First-principles data

Compound & System & Theory & Remark & log10 of the rate per vacant site in s⁻¹ for barrier crossing from the gas phase, 1 Torr and 25 °C & log10 of the rate per vacant site in s⁻¹ for barrier crossing from the gas phase, 1 Torr and 250 °C & log10 of the rate per vacant site in s⁻¹ for barrier crossing from the gas phase, 1 Torr and 600 °C & Base-10 logarithm of the forward rate constant in s⁻¹ at 25 °C, with the adsorbed state as the initial state \\
\hline
α-cristobalite SiO2(101) with 4.9 Si-CH3 per nm² & etch step (*O)3Si(CH3) + HF(g) → (*O)3SiF + CH4(g) (HF replacing CH3), in-plane supercell area: 1.63 nm2 & transition-state theory on RPBE//r2SCAN+rVV10 & r2SCAN+rVV10 missed its lab check on barriers & -28.8 & -15.4 & -8.2 & -22.0 \\